gas-phase dissociative ionization e⁻ + AlMe(OMe) → Al(OMe)⁺ + CH3 + 2 e⁻ | CCSD(T)//ωB97X-D3(BJ) (remark: not checked against measurements) | thermochemical threshold energy at 0 K 10.07 eV
gas-phase dissociative electron attachment e⁻ + TMDSO → CH3SiHOSiH(CH3)2 + CH3⁻, parent molecule: 1,1,3,3-tetramethyldisiloxane | ωB97M-V//ωB97X-D3(BJ) (remark: not checked against measurements) | thermochemical threshold energy at 0 K 3.99 eV